* AlGaY (space group P63/mmc), (11-20) facet: r²SCAN surface energy γ 1.4 J m-2
* manganese antimony nitride (space group P-4m2), j: 1.2, double counting: fixed, bands: r2scan, kelvin: 600: r²SCAN+DMFT at 600 K with J = 1.2 eV and a fixed double counting sensitivity of the electrical resistivity to a factor-of-ten decrease in the assumed scattering rate 12 %, κel (DMFT, PM phase, T = 600 K) 1.4 W/mK
* AgCuGaInTe4 (space group I-4): HSE06+D3 calculated band gap 1.3 eV
* Al2Cs4Hg3In2Te12Zn (space group C2): r²SCAN elastic shear modulus 9 GPa, Young's modulus 23 GPa